Ti₄Mo₃Pt (Pmmm) by DFT (r2SCAN) -> real relative permittivity (n² − k²) at 633 nm -3.8, absorptive part ε2 of the complex permittivity for 633 nm light 23
alpha-MnO(OH) by r2SCAN+U -> K/G 1.66, longitudinal sound velocity 6.49 km s⁻¹, S-wave velocity VS 3.75 km s⁻¹, average sound velocity 4.16 km s⁻¹, ΘD 599 K, theoretical minimum κL 1.8 W/mK